Calculated properties

r²SCAN predicts that a neutral Se-on-S antisite in BaLaCuS2Se [Cmcm] (36-atom cell) has a greatest distance moved by any host atom of 0.084 Å.

GGA-PBEsol predicts that the neutral O interstitial in GaNbF$_{6}$ [P312] (periodic cell with 24 atoms) has a greatest distance moved by any host atom of 2.803 Å.

r²SCAN gives the neutral W self-interstitial in WP$_{2}$ [C2/m] (periodic cell with 36 atoms) a greatest distance moved by any host atom of 0.367 Å.

GGA-PBEsol gives the neutral Ga self-interstitial in AlGa$_{2}$NP$_{2}$ [Cm] (periodic cell with 36 atoms) a greatest distance moved by any host atom of 1.630 Å.